First-principles data

Compound & Symmetry & Functional & Direct absorption edge (α = 10 μm⁻¹) [eV] & Absorption coefficient at 589 nm from direct transitions [per μm] & Ideal PCE at 0.5 μm absorber thickness (direct transitions only) [%] \\
\hline
Cs3FeF6 & Fm-3m & r²SCAN+U shifted to the HSE06 gap & 6.39 & 0.00 & 0.0 \\